DFT results

crystal & space group & case & functional & remark & surface energy [J/m2] \\
\hline
c-BN(110) & - & 7.7 Å film & LDA & doubtful: it includes the strain energy of another functional's geometry & 3.40 \\
PtCuGaAs(11$\bar{2}$0) & P3m1 & 7.6 Å film & PBEsol & - & 0.98 \\
Ga2CO & P3m1 & (11-20) surface, 8.3 Å film & MACE-MPA-0 (machine-learned potential) & - & 0.75 \\
delta-TiH$_2$(111) & Fm$\bar{3}$m & 7.7 Å film & SevenNet-l3i5 (machine-learned potential) & - & 0.82 \\